DFT results

DFT-PBEsol run on SiO2 (amorphous, surface OH: 4.1 nm⁻²), band of the symmetric Si-O stretch of O bonded to C and Si (mixed with the symmetric Si-O stretch of O bonded to two Si; motion of the slab's own bonds; one mode per cell) at the reacting site after the step O-H* + Si(nPr)(OMe)3 → O-Si(OMe)3* + C3H8, 1.5 nm² supercell (remark: such values missed their lab check in r2SCAN+rVV10; one small patch, and a learned potential made the glass; the product may have lower forms; less sure, as it couples to atoms that were held) finished: harmonic wavenumber = 614 cm-1